DFT results

crystal  symmetry  case  theory  remark  result
Rh(SO4)F  P-1  -  r2SCAN  -  volume 11.7 Å^3/atom
HP-clinoenstatite magnesium metasilicate  -  -  r2SCAN  -  rms displacement of Mg along the a axis at 298 K 0.081 Å; root mean square displacement (RMSD) of Mg along the crystallographic b axis at 298 K 0.074 Å; Mg c-axis RMS displacement at 298 K 0.068 Å; rms displacement of Si along the a axis at 298 K 0.057 Å; root mean square displacement (RMSD) of Si along the crystallographic b axis at 298 K 0.060 Å; Si c-axis RMS displacement at 298 K 0.057 Å
Y2CuAuO4  P-6m2  -  r2SCAN  -  Froehlich coupling parameter of the electron polaron 1.44; binding energy of the electron polaron 77 meV; effective mass of the electron polaron 0.77 m₀; Fröhlich polaron coupling constant for holes 4.02; E_b (hole polaron) 228 meV; average energy of the polar longitudinal-optic modes 52 meV
Ba3MnTi2O9  P6_3mc  -  r²SCAN+U  -  constant-volume specific heat (Cv, 298 K) 0.422 J/(g K)
Ag2SiTe3  Cmc2_1  -  r²SCAN and r²SCAN+rVV10  -  maximum polar LO phonon wavenumber 378 cm⁻¹
Ba2Zr3O8  C2/m  at 600 K  r2SCAN  -  wavenumber below which vibrational modes carry 50% of the heat current 50 cm⁻¹; wavenumber below which vibrational modes carry 90% of the heat current 170 cm⁻¹
Ba4ZnTiTa2O12  P4/mmm  -  r2SCAN  has imaginary modes  high-frequency dielectric constant ε_∞ 4.95; index of refraction 2.22; double refraction 0.003; sub-bandgap reflectance 0.144; clamped-ion polarisability 36.5 Å³ per formula unit; maximum polar LO phonon wavenumber 699 cm⁻¹
Ag2MgSnSe4  I-42m  hole-type charge carriers  r²SCAN + spin-orbit coupling  The undoped crystal's own electrons and holes change the coefficient by 10 μV/K or more up to 10¹⁸ per cm³ at 600 K and up to 10¹⁹ at 900 K, and the second set's often at heavier doping and lower temperature too. Those values, of which some even have their sign reversed, hang on the gap, and on giving electrons and holes the same relaxation time. r2SCAN usually makes a gap too narrow. HSE06 gives these bands a gap of 0.97 eV  largest ratio of power factor to scattering time at room temperature with a thermopower of at least 100 μV/K in magnitude 11 ×10¹⁰ W/(m K² s)
PuIr2  Fd-3m  -  PBEsol  -  spin-resolved plasma frequency ω_p (each spin) 1.6 eV; density of states at the Fermi level per spin 1.50 per eV per atom; EPC constant λ (each spin) 0.57; λ_tr (each spin) 0.61
podlesnoite (BaCa2(CO3)2F2)  -  -  r2SCAN  -  barium phonon band centre 94 cm⁻¹; calcium phonon band centre 228 cm⁻¹; carbon phonon band centre 1014 cm⁻¹; oxygen phonon band centre 500 cm⁻¹; fluorine phonon band centre 241 cm⁻¹
BiGaO3  Cm  -  r2SCAN  signs depend on the cell's orientation  lattice-mediated part of the Pockels coefficient r62 16.1 pm/V; lattice-mediated part of the Pockels coefficient r11 12.4 pm/V; lattice-mediated part of the Pockels coefficient r42 -12.8 pm/V; lattice-mediated part of the Pockels coefficient r21 10.9 pm/V; lattice-mediated part of the Pockels coefficient r33 -1.74 pm/V; lattice-mediated part of the Pockels coefficient r31 2.24 pm/V
Li2Ga2GeS6  Fdd2  -  r2SCAN  -  centre wavenumber of the strongest Raman band 311 cm⁻¹; strongest Raman peak area as % of total spectral area 30; Raman scattering efficiency of the most intense mode 720 ×10⁻⁹ per cm per sr; summed Raman efficiency ΣS_i (all peaks) 2400 ×10⁻⁹ per cm per sr; average electronic dielectric constant 4.65